Computed values

bare Ta(110) slab, surface Ta atom (bonded to H and 10 Ta, and to Si of the adsorbate; 0.1 Å above the adsorbate-free surface's top heavy atom) beside the adsorbed product of the step SiH2Cl* → SiH2* + Cl* (earlier: SiH2Cl2 dissociates at its bond to Cl), adsorption density 0.81 nm⁻²; PBEsol ΔSCF on r2SCAN+rVV10 geometries (remark: its lab check passed, but had no case like this; the product may have lower forms); core-level Ta 4f7/2 binding energy (from the Fermi level, calibrated to one measured line): 21.93 eV; core-level Ta 4f7/2 binding-energy shift (relative to the substrate's own line): 0.36 eV
bare cubic TaN(100), distorted, surface Ta atom (bonded to 5 N, and to Cl of the adsorbate; 0.5 Å below the adsorbate-free surface's top heavy atom; one of 3 alike) beside reacted PCl3 (split into P (on N and Ta) and 3 × Cl (on Ta)), coverage 0.65 per nm²; PBEsol ΔSCF on r2SCAN+rVV10 geometries (remark: its lab check passed, but had no case like this; the thin slab distorts; the surface is metastable, as it has a lower form; the slab is probably too thin, so it may be 0.4 eV off; its calibration, in a metal, may not carry over; other products may be lower); core-level Ta 4f7/2 binding energy (from the Fermi level, calibrated to one measured line): 23.93 eV